Compound	System	Method	Remark	Result
free-standing rock-salt (Fm-3m) MgO(100) slab with 7 cation layers	3×3 cell, bare, doped with 1 Ca for Mg per 79 Å² cell, dopants in the middle layers	r2SCAN+rVV10	not checked against measurements; the k-mesh can miss a band edge	ionisation energy (mean of both faces) 5.47 eV; electron affinity (mean of both faces) 1.21 eV; calculated band gap (counting any surface states) 4.27 eV
freestanding HfO$_2$ membrane with (100) faces and 6 cation layers, derived from the monoclinic P21/c polymorph	NH$_3$ adsorbed on both faces, 1 per 27 Å² on each	HSE06 on r2SCAN+rVV10 geometries	this method missed its lab check; sensitive to the arrangement of H; the k-mesh can miss a band edge	ionisation energy (from the bulk band edge, mean of both faces) 6.56 eV
freestanding Hf$_{0.5}$Zr$_{0.5}$O$_2$ membrane with (011) faces and 8 cation layers, derived from the polar oIII polymorph (Pca2_1)	[001] polar axis, Hf and Zr on alternating atomic planes, adsorption of 2 H$_2$O per face plus transfer of 1 H⁺ from the positive to the negative face in each 37 Å² cell	r2SCAN+rVV10	the same calculation in HSE06 missed its lab check; sensitive to the arrangement of H; the k-mesh can miss a band edge	ionisation energy (from the bulk band edge, polarization's positive face) 7.46 eV; ionisation energy (from the bulk band edge, polarization's negative face) 6.10 eV
a free-standing (101) film of 12 cation layers cut from monoclinic (P21/c) ZrO2	bare	one-shot HSE06 on r2SCAN+rVV10 orbitals and geometries	not checked against measurements; the k-mesh can miss a band edge	ionisation energy (mean of both faces) 6.94 eV; electron affinity (mean of both faces) 1.50 eV; calculated band gap (counting any surface states) 5.44 eV
freestanding (100)-oriented film of TiO$_2$ in the α-PbO$_2$ structure (Pbcn, 2 cation layers thick)	Miller indices referred to a 4.5 × 5.5 × 4.9 Å cell, clean surface	HSE06 on r2SCAN+rVV10 geometries	not checked against measurements; the film left that phase as it relaxed, and what it became depends on the search; the k-mesh can miss a band edge	ionisation energy (mean of both faces) 9.00 eV; electron affinity (mean of both faces) 4.23 eV; calculated band gap (counting any surface states) 4.77 eV
unsupported (101) nanosheet comprising 6 cationic layers of t-HfO$_2$ (P42/nmc)	indexed on a 3.6 × 3.6 × 5.2 Å cell, bare, doped with 1 La for Hf and 1 F for O per 45 Å² cell, dopants in the middle layers	r2SCAN+rVV10	not checked against measurements; the doped film is only metastable; the k-mesh can miss a band edge	ionisation energy (face with the higher vacuum level) 7.31 eV; ionisation energy (face with the lower vacuum level) 7.02 eV; electron affinity (face with the higher vacuum level) 2.82 eV; electron affinity (face with the lower vacuum level) 2.53 eV; calculated band gap (counting any surface states) 4.50 eV
unsupported slab model of β-Ga$_2$O$_3$($\bar{2}$01) built from 6 cation layers of the C2/m crystal	indexed on a 12.2 × 3.0 × 5.8 Å cell, 2×1 cell, with 1 × (O replaced by 2 F) on each face per 45 Å² cell	r2SCAN+rVV10	the same calculation in HSE06 missed its lab check; the k-mesh can miss a band edge	ionisation energy (from the bulk band edge, mean of both faces) 9.57 eV
a free-standing (110) film of 12 cation layers cut from zinc blende (F-43m) AlN	indexed on a 4.4 × 4.4 × 4.4 Å cell, bare	r2SCAN+rVV10	the same calculation in HSE06 missed its lab check; the k-mesh can miss a band edge	ionisation energy (from the bulk band edge, mean of both faces) 6.44 eV
freestanding HfO$_2$ membrane with (001) faces and 6 cation layers, derived from the polar oIII polymorph (Pca2_1)	polar direction c, 1×2 lateral cell, positive face capped with 2 OH⁻ and negative face with 2 H⁺, 2 Nd atoms on the Hf sublattice and 1 vacant O site per 52 Å² cell, dopants confined to the outermost cation layer of the positive-polarity face	r2SCAN+rVV10	not checked against measurements; sensitive to the arrangement of H; the k-mesh can miss a band edge; 4f levels left out	ionisation energy (polarization's positive face) 6.07 eV; ionisation energy (polarization's negative face) 5.39 eV; electron affinity (polarization's positive face) 2.32 eV; electron affinity (polarization's negative face) 1.65 eV; calculated band gap (counting any surface states) 3.74 eV
free-standing rock-salt (Fm-3m) MgO(100) slab with 8 cation layers	2 by 2 cell, top and bottom faces each with 1 × (peroxidic O added) per 35 Å² cell	one-shot HSE06 on r2SCAN+rVV10 orbitals and geometries	this method missed its lab check; the k-mesh can miss a band edge	ionisation energy (from the bulk band edge, mean of both faces) 7.25 eV
a free-standing (100) film of 6 cation layers cut from polar orthorhombic (Pca21) Hf0.5Zr0.5O2	polar axis c, Hf and Zr in alternate planes, 1×2 cell, bare, doped with 1 La for Hf and 1 interstitial H per 51 Å² cell, dopants in the outermost cation layer at the face with the lower vacuum level before doping	one-shot HSE06 on r2SCAN+rVV10 orbitals and geometries	not checked against measurements; the doped film is only metastable; the k-mesh can miss a band edge	ionisation energy (face with the higher vacuum level before doping) 8.36 eV; ionisation energy (face with the lower vacuum level before doping) 7.16 eV; electron affinity (face with the higher vacuum level before doping) 2.99 eV; electron affinity (face with the lower vacuum level before doping) 1.79 eV; calculated band gap (counting any surface states) 5.38 eV
freestanding HfO$_2$ membrane with ($\bar{1}$11) faces and 6 cation layers, derived from the monoclinic P21/c polymorph	2×1 cell, bare, doped with 2 Al for Hf and 1 O vacancy per 87 Å² cell, dopants in the second cation layer	r2SCAN+rVV10	not checked against measurements; the k-mesh can miss a band edge	ionisation energy (face near the dopants) 6.60 eV; ionisation energy (far face) 6.85 eV; electron affinity (face near the dopants) 2.41 eV; electron affinity (far face) 2.66 eV; calculated band gap (counting any surface states) 4.19 eV
free-standing (0001) film of 6 cation layers cut from layered hexagonal (P63/mmc) ZnO	Miller indices referred to a 3.4 × 3.4 × 4.4 Å cell, clean surface	one-shot HSE06 on r2SCAN+rVV10 orbitals and geometries	not checked against measurements; the k-mesh can miss a band edge	ionisation energy (mean of both faces) 6.81 eV; electron affinity (mean of both faces) 3.83 eV; calculated band gap (counting any surface states) 2.99 eV
a free-standing (-111) film of 6 cation layers cut from monoclinic (P21/c) HfO2	bare, doped with 2 Sc for Hf and 1 O vacancy per 44 Å² cell, dopants in the middle layers	one-shot HSE06 on r2SCAN+rVV10 orbitals and geometries	not checked against measurements; the k-mesh can miss a band edge	ionisation energy (face with the higher vacuum level) 7.60 eV; ionisation energy (face with the lower vacuum level) 7.47 eV; electron affinity (face with the higher vacuum level) 2.75 eV; electron affinity (face with the lower vacuum level) 2.62 eV; calculated band gap (counting any surface states) 4.85 eV